Simulation summary

SiO2/Si3N4 interface, interstitial O (charge 0; 0.5 Å into the amorphous Si3N4 from the interface; nearest its centre are O at 0.0 Å, Si at 1.6 Å and Si at 1.6 Å) in a stack / PBEsol on HSE06 geometries (remark: atoms' shifts narrowly missed their lab check; one small model of the interface) / defect-induced Si 2p XPS binding energy shift in the initial-state approximation for the one atom of the lower-valued of 2 types located 1.6 Å from the center of the defect -0.15 eV / initial-state ΔBE(Si 2p) due to the defect (single atom, higher ΔBE of 2 site types 1.6 Å from defect center) -0.05 eV / change in initial-state O 1s binding energy caused by the defect at one atom 2.5 Å from its centre -0.36 eV / change in initial-state O 1s binding energy caused by the defect at one atom 2.6 Å from its centre -0.07 eV / change in initial-state N 1s binding energy caused by the defect at one atom 2.6 Å from its centre 0.74 eV / change in initial-state N 1s binding energy caused by the defect at one atom 2.7 Å from its centre -0.32 eV
gaseous CH2ClI, name: chloroiodomethane / binary-encounter-Bethe (BEB) theory on G0W0 levels//ωB97X-D3(BJ) (remark: this method missed its lab check) / peak total electron-impact ionisation cross-section 11.6 Å²